Calculated properties

L12 Cu3Pd (Pm-3m) by PET-OMat-S (machine-learned potential) -> alloy formation energy referenced to the Fm-3m phases of palladium and copper -106.7 meV atom⁻¹